Simulation summary

Compound	Symmetry	Case	Theory	Remark	Result	expt.
HfTiZr8In2	C2/m	-	HISS	-	density of electronic states g(E) within roughly 0.4 eV on either side of the Fermi level 0.816 states/eV per atom; excess enthalpy over a mechanical mixture of Cmmm HfZr4In and Cmmm TiZr4In 2.951 meV/atom	-
Au2AsPO8	C2	-	r2SCAN	-	ΔH_f -1.15 eV per atom	-
SrInAlS4	P4/nbm	-	PBEsol	-	C44 14.73 GPa; isotropic Poisson ratio (VRH) 0.270; isotropic aggregate V_P 4.275 km/s; polycrystalline shear wave velocity 2.400 km/s; θ_D from elastic constants 273.4 K	-
SnHgS2	P3m1	As dopant on a S site (site 1 of 2), 1 in 18	r2SCAN+rVV10	-	substitution energy 1.63 eV	-
RuAsSe (001)	P21/c	11.3 Å film	PET-OMat-S (machine-learned potential)	-	E_surf 0.76 J/m^2	-
YAgSe2	P-421m	(100) surface, 6.6 Å film	HSE06	-	calculated bandgap energy 3.16 eV	-
Sr2PdNi3Sn4	P-4m2	neutral Sr vacancy, 30-atom cell, from the pure elements	GAM	doubtful: it includes the strain energy of another functional's geometry	E_f 2.01 eV	-
DyRh2Si2	I4/mmm	-	PBEsol+U+SOC	-	magnetic moment per atom 1.01 μB per atom	-
La5Si2Sb	Fmmm	Ge dopant on a Si site, 1 in 8	PBEsol	-	substitution energy -0.26 eV	-
MgPt2Si2	C2/m	neutral Pt vacancy, 30-atom cell, from the pure elements	MACE-MPA-0 (machine-learned potential)	-	E_f 2.33 eV	-
SrCaSO	I41md	-	LDA	doubtful: it includes the strain energy of another functional's geometry	excess enthalpy over a mechanical mixture of I41/amd SrCaO2 and I41/amd SrCaS2 150.7 meV/atom	-
Y2Sc4InN7	C2/m	neutral Sc vacancy (site 1 of 2), 42-atom cell	r2SCAN+rVV10	doubtful: the moment doesn't fit the electron count, so bands are partly filled on this k-mesh	total spin magnetic moment of the cell 2.213 Bohr magnetons; maximum site-projected spin moment 0.342 Bohr magnetons	-
WZnAl2	I-4m2	-	LDA	-	density of electronic states g(E) within roughly 0.4 eV on either side of the Fermi level 0.179 states/eV per atom	-
MgS (001)	P42/mnm	10.2 Å film	r2SCAN	-	E_surf 0.71 J/m^2	-
RuNiCu	Imm2	-	PBEsol	-	ΔH_f 0.24 eV per atom	-
Mg2LaZn4	I4/mmm	neutral La interstitial, 28-atom cell, from the pure elements	PET-OMAD-S (machine-learned potential)	-	E_f 4.49 eV	-
inverse Heusler Fe2CoGe	-	-	vdW-DF2	-	density of electronic states g(E) within roughly 0.4 eV on either side of the Fermi level 0.730 states/eV per atom; spin polarisation in the vicinity of the Fermi level -5.55 %; maximum site-projected spin moment 2.629 Bohr magnetons	-
LiC2H3O5	P1	N dopant on an O site (site 4 of 5), 1 in 20	CAM-B3LYP	doubtful	calculated maximum bandgap in the neighbourhood of the Fermi energy 3.893 eV	-
Sc3Cu2Zn	P4/mmm	-	PBEsol	-	density of electronic states g(E) within roughly 0.4 eV on either side of the Fermi level 0.863 states/eV per atom	-
Al2B5N5As2	R3m	-	LDA	doubtful: it includes the strain energy of another functional's geometry	ΔH_f -0.65 eV per atom	-
n = 2 Ruddlesden–Popper Sr3Ti2O7	-	Na dopant on a Sr site (12-fold site), 1 in 6	LDA+U	-	calculated maximum bandgap in the neighbourhood of the Fermi energy 2.245 eV; calculated E_LUMO − E_HOMO 0.000 eV	undoped Sr3Ti2O7 (layered perovskite, I4/mmm): band gap 3.2 eV
MoRu7Co2	Cm	neutral Co vacancy (site 1 of 2), 30-atom cell, from the pure elements	LDA	doubtful: it includes the strain energy of another functional's geometry	E_f 2.86 eV	-
CuO2Br	-	thin (11-20)-oriented layer, about 9 Å thick (on the ordered crystal's own axes)	rVV10	-	density of electronic states g(E) within roughly 0.2 eV on either side of the Fermi level 0.730 states/eV per atom; spin polarisation in the vicinity of the Fermi level -8.86 %; maximum site-projected spin moment 0.320 Bohr magnetons	-
CdHgS2	Pmc21	-	r2SCAN	-	a-axis length 4.182 angstrom; unit-cell parameter b 7.225 angstrom; cell length c 6.809 angstrom	-